Computed values

With DD-PBE0 on HSE06 geometries, we obtain for the hafnium-vacancy pair (Hf<sub>Ge</sub>–V<sub>O</sub>) in α-quartz germanium(IV) oxide (charge +1, spin 1/2, about C1 symmetry, nucleus: O with 2 Ge at 1.74 Å, 4.43 Å from the atom with the most spin) (remark: this charge is never the stable one) a ¹⁷O A<sub>iso</sub> of -7.04 MHz, a ¹⁷O dipolar hyperfine coupling T (A∥ = a<sub>iso</sub> + 2T) of -0.95 MHz, a ¹⁷O C<sub>Q</sub> of -7.63 MHz and a spin density integrated over the atom's Voronoi cell of 0.005 electrons.